Simulation summary

We ran rev-vdW-DF2//r2SCAN+rVV10 on the reaction In-O-H* + ZnEt2 → In-O-ZnEt* + C2H6 (next cycle's ligand exchange; following O-H* + InMe3 → O-InMe2* + CH4 and then O-InMe2* + H2O → O-InMe(OH)* + CH4 and then O-InMe(OH)* + H2O → O-In(OH)2* + CH4; the grafted In is bonded to one O and one OH of the surface) on α-cristobalite SiO2(101) with 4.9 single silanols per nm² (1.63 nm² cell) (remark: r2SCAN+rVV10 missed its lab check on barriers; other bonds change too; the starting surface has a lower form) and found that its reverse barrier (from the adsorbed products) is 1.60 eV.